Co2Fe (P-3m1, No. 164) by r2SCAN + spin-orbit coupling → m_L(Fe) with spins along the c direction 0.054 μ_B, m_orb(Fe) for M ∥ a 0.053 μ_B
1T-TiS2 by r2SCAN0 → ΔE_f -1.56 eV atom⁻¹; vs lab value: formation enthalpy -407.1 kJ/mol (A (low-temperature solid), 298 K)
In3AuNi2Y3 (P-62m, No. 189), 197Au Mössbauer spectrum by r2SCAN → Au quadrupole splitting 1.41 mm/s, electric field gradient V_zz at Au 13.3 ×10²¹ V/m², Au quadrupolar asymmetry parameter η_Q 0.00
calcium deposited on CdZnTe2 (001) by r2SCAN with HSE06 band edges (remark: this method failed a lab check: a barrier's change between two contacts on one III–V crystal; this method failed a lab check: a barrier's change between two nitrides or other such compounds on Si or Ge) → E_c − E_F at the interface -0.09 eV
Sr4S3 (R-3m, No. 166) by r2SCAN+rVV10 → ρλ figure of merit along the worst transport axis 240 ×10⁻¹⁶ Ω m², spin polarization P of the electric current -55 %
Rb2HgF5 (C2/c) by r2SCAN → magnitude of e²qQ/h at the Hg site 120 MHz, Hg NQR frequency ν_NQR (highest line) 63.3 MHz
LaAs2 (P2_1/c, No. 14), Sn-on-As substitution, on the 4e position, fractional coordinates 0.28, 0.62, 0.45 by HSE06 → acceptor ionization energy (0/1-) 0.15 eV, E_c − ε(0/1-) 0.25 eV
inverse spinel Fe2CoO4 (Imma, No. 74) by revPBE → Co spin magnetic moment m_s 2.42 μ_B, Fe spin magnetic moment m_s 3.55 μ_B
cubic carbon (100) deposited on tetragonal lanthanum oxyfluoride (001) by r2SCAN+rVV10 → interface dipole (ID) 0.70 eV
β-Ca3N2, holes by HSE06 + spin-orbit coupling → 600 K Seebeck coefficient when doped to 1e+18 carriers per cubic centimeter 822 μV K⁻¹, 600 K Seebeck coefficient when doped to 1e+19 carriers per cubic centimeter 623 μV K⁻¹, 600 K Seebeck coefficient when doped to 1e+20 carriers per cubic centimeter 425 μV K⁻¹, 600 K Seebeck coefficient when doped to 1e+21 carriers per cubic centimeter 228 μV K⁻¹
hexagonal copper(II) sulfide (0001) deposited on hexagonal Nb4AlC3 (0001) by r2SCAN+rVV10 → W_sep 3.07 J m⁻², shortest interatomic distance across the interface 2.49 angstrom, contact potential difference V_CPD 0.43 eV
AgGe3Te4 (Pm, No. 6) by r2SCAN+rVV10 → stiffness matrix element C46 4.4 GPa
Bi2SrO4 (C2/m, No. 12), Ni-on-Bi substitution, most favourable growth environment for this defect, position 4i, (x, y, z) = (0.42, 0, 0.73) by r2SCAN+rVV10 with HSE06 band edges (remark: further charges may be stable) → E_form at the VBM (q = +3) 0.78 eV, E_form at the VBM (q = +1) 0.38 eV
MgH2Se2O6 (P2_1/c, No. 14), holes by r2SCAN + spin-orbit coupling (remark: The holes are so heavy that they may hop rather than move in bands, which the calculation assumes) → 900 K Seebeck coefficient when doped to 1e+18 carriers per cubic centimeter 836 μV K⁻¹, 900 K Seebeck coefficient when doped to 1e+19 carriers per cubic centimeter 637 μV K⁻¹, 900 K Seebeck coefficient when doped to 1e+20 carriers per cubic centimeter 438 μV K⁻¹, 900 K Seebeck coefficient when doped to 1e+21 carriers per cubic centimeter 238 μV K⁻¹
C12H20MnN6O8S2 (C2/m, No. 12) by r2SCAN + spin-orbit coupling → MAE density 0.0007 MJ/m³, magneto-crystalline anisotropy energy E_MCA 0.0023 meV per magnetic atom
hexagonal cadmium (10-11) deposited on cubic cadmium selenide (110) by r2SCAN+rVV10 → interface dipole (ID) -0.89 eV
Sn2Ba3 (P4_32_12, No. 96) by HSE06 + spin-orbit coupling → intrinsic Seebeck coefficient at 300 K -406 μV K⁻¹
Ir2Y5Ge (I4/mcm, No. 140) by r2SCAN → electric field gradient V_zz at Ir -18.3 ×10²¹ V/m², Ir quadrupolar asymmetry parameter η_Q 0.44, magnitude of e²qQ/h at the Ir site 361 MHz, Ir NQR frequency ν_NQR (highest line) 186 MHz
Ba2AuZn4Ga3 (P-4m2), 197Au Mössbauer spectrum by r2SCAN → Au quadrupole splitting 2.89 mm/s, electric field gradient V_zz at Au 27.3 ×10²¹ V/m², Au quadrupolar asymmetry parameter η_Q 0.00
Pd3Pt2Au (P4/mmm) by r2SCAN + spin-orbit coupling → MAE density 0.96 MJ/m³, magneto-crystalline anisotropy energy E_MCA 0.11 meV per magnetic atom
RbTeF6 (R-3m) by r2SCAN → Te–F nearest-neighbor distance 1.96 angstrom, Rb–F nearest-neighbor distance 2.97 angstrom
Al5Bi3O12 (Ia-3d, No. 230), Bi on the Al site, lattice site 16a (0 0 0), growth environment most favourable for its incorporation by r2SCAN with HSE06 band edges (remark: further charges may be stable) → E_form at the VBM (q = +2) -1.10 eV, E_form at the VBM (q = +1) 0.50 eV
Zn9Ir2La (I4_1/amd, No. 141), 193Ir Mössbauer spectrum by r2SCAN → Ir quadrupole splitting 2.84 mm/s, electric field gradient V_zz at Ir 17.4 ×10²¹ V/m², Ir quadrupolar asymmetry parameter η_Q 0.59
Fe6LiGe4 (R-3m, No. 166) by r2SCAN + spin-orbit coupling → MAE density 0.17 MJ/m³, magneto-crystalline anisotropy energy E_MCA 0.025 meV per magnetic atom